DFT results

Within r²SCAN + SOC + Boltzmann transport with a constant mean free path, NbIr in Pmma (r2SCAN structure, axes b < c < a) (remark: the same calculation in r2SCAN missed its lab check) is found to have an ordinary low-field Hall coefficient RH for B ∥ a at 295 K (negative for electrons) of 0.137 ×10⁻¹⁰ m³/C, a weak-field ordinary Hall coefficient at 295 K with the magnetic field along the b axis of 1.21 ×10⁻¹⁰ m³/C, a RH (ordinary, B → 0, B ∥ c, T = 295 K, negative if electron-like) of 1.05 ×10⁻¹⁰ m³/C and an ordinary Hall coefficient R0 in the weak-field limit at 295 K, averaged over directions (negative for electron-like carriers) of 0.798 ×10⁻¹⁰ m³/C.
Within PBE0-D3(BJ)//ωB97X-D3(BJ), the gas-phase dissociative ionization e⁻ + 4-MeOC6H4NH2 → C7H7O (SMILES COc1cc[c]cc1) + NH2⁺ + 2 e⁻ (parent molecule: 4-methoxyaniline) is found to have a thermochemical onset at 0 K of 15.48 eV.